amorphous InGaZnO4 (cooled at 3 K/ps), O atom (bonded to 1 In and 2 Ga; 2.28 Å from the defect) at an O vacancy (charge 0; the missing O was bonded to 2 In, 1 Ga and 1 Zn; nearest metals Ga at 1.5 Å, Zn at 1.8 Å, In at 2.0 Å, In at 2.5 Å and Zn at 3.3 Å) / HSE06 on r2SCAN geometries (remark: such values missed their lab check; a learned potential made the glass) / C_Q(¹⁷O): 5.00 MHz
Nb on Mo's site beside N on S's site in free-standing monolayer 2H-MoS2 / dielectric-dependent range-separated hybrid r2SCAN / upper limit of the stable charge-state range: 1 e / lowest stable charge state: -2 e
bond scission in CHCC* giving CH* and C2* on the Si-terminated (111) facet of CoSi2 bearing 16.1 Si adatoms per nm², slab cell with a surface area of 1.12 nm² / rev-vdW-DF2 (remark: not checked against measurements; the products may have a lower form, or attract) / ΔE_rxn (species adsorbed separately): 1.73 eV
WSi2 (space group I4/mmm, #139), C11b structure, [001] tension at a constant hydrostatic pressure of 8 GPa, other stress components relaxed, stress and strain relative to the hydrostatic state / r²SCAN (remark: past the first instability in r2SCAN) / true stress σ at a tensile strain of 10%: 38.8 GPa / true stress σ at a tensile strain of 12.5%: 42.9 GPa / true stress σ at a tensile strain of 15%: 44.9 GPa / true stress σ at a tensile strain of 17.5%: 45.9 GPa / true stress σ at a tensile strain of 20%: 45.5 GPa / true stress σ at a tensile strain of 22.5%: 44.5 GPa
bare TiN(100), HfCl4 adsorbed on a full inhibitor layer of 3-hexyne (bound by hexyne → C6H9* + ½ H2; 2.8 per nm²), less one molecule per cell,, 1.78 nm² cell / transition-state theory on r2SCAN+rVV10 (remark: not checked against measurements; its electronic state is in doubt; with estimated vibrations) / Arrhenius E_a for molecular desorption at 250 °C: 1.99 eV / log10(A_des / s⁻¹) for molecular desorption at 250 °C: 18.0 / log10(k_des/s⁻¹) for molecular desorption at 150 °C: -5.8 / log10(k_des/s⁻¹) for molecular desorption at 250 °C: -1.2 / log10(k_des/s⁻¹) for molecular desorption at 350 °C: 1.9
tetragonal perovskite TiPbO3, F at an interstitial site / DD-RSH-CAM (remark: a lower state may be missing; not converged with the cell's size; the guest may have taken a host atom's site; this method missed its lab check) / ε(+1/+2) − E_v: 0.32 eV / E_c − ε(+1/+2): 3.56 eV
oxygen vacancy in Pt(111)/amorphous SiO2/Pt(111) capacitor stack, distance to the outermost electrode plane 1.5 Å, interface 1, neighbours: 2 Pt, 1 Si, sheet density 9.9×10¹³ cm⁻² / GGA-PBEsol (remark: one site in one model; includes a wider rearrangement of the stack; not checked against measurements) / E_form (E_F = electrode Fermi level, μ referenced to molecular O2): 1.82 eV / ΔE_scav for O from this site to an interstitial position in the bulk-like part of the electrode (< 0 favourable): 2.83 eV / ΔE for O transfer from this site to the nearest interface (negative = exothermic): 0.16 eV
initially bare monoclinic HfO2(-111), after replacing 1.5 O per nm² by 2 Cl each, removal of one surface atom as HfCl4(g), 1.31 nm² cell / r2SCAN+rVV10 (remark: not checked against measurements; an upper bound) / E_rem, lowest value among the sites found, any ligands sourced from the surface: 8.56 eV
gas-phase ion-pair formation e⁻ + GeCl2(NCMe) → GeCl(NCMe)⁺ + Cl⁻ + e⁻, NCMe: acetonitrile / CCSD(T)//ωB97X-D3(BJ) (remark: not checked against measurements) / reaction threshold energy from thermochemistry at 0 K: 6.54 eV
slab model of the orthorhombic Pca21 HfO2 (001) surface (free-standing, 6 cation layers), Zr-doped in the outermost cation plane of the negative polar face, 1 Hf replaced per 1×2 cell of 52 Å², 2 H⁺ per cell added to that face and 2 OH⁻ to the positive face, polar axis c / one-shot HSE06 on r2SCAN+rVV10 orbitals and geometries (remark: the same calculation in r2SCAN+rVV10 missed its lab check) / segregation energy from the film's middle (negative if favorable): -0.108 eV per Zr
amorphous In-Zn-O with In:Zn = 2:1, nearest metal to an H on metal at interstitial H (charge -1) / r²SCAN (remark: such values missed their lab check, which had only other elements; a learned potential made the glass; some sites aren't minima in HSE06; most sites probably have a lower form) / average absolute ¹¹⁵In quadrupole coupling constant C_Q over 4 sites occupied by In: 280 MHz / smallest ¹¹⁵In NMR quadrupolar coupling magnitude C_Q among 4 sites where the atom in question is indium: 225 MHz / largest absolute ¹¹⁵In quadrupole coupling constant C_Q among 4 sites where the atom is In: 374 MHz / 1σ width of the distribution of indium-115 quadrupolar coupling (C_Q) magnitudes over 4 In sites: 66 MHz
second transition state in the aqueous cleavage of the Si-N bond of Si(NH2)F2-NH2 (a cluster model of silicon nitride) by water, 3 further explicit waters, in pure water, associative path; at this point: H transfer / ωB97M-V/SMD//B3LYP-D4 / Si-N Wiberg bond order (bond to the leaving group): 0.71 / charge of the central Si in Knizia's intrinsic atomic orbital scheme: 1.88 e / partial charge on the leaving nitrogen from intrinsic atomic orbital analysis: -1.01 e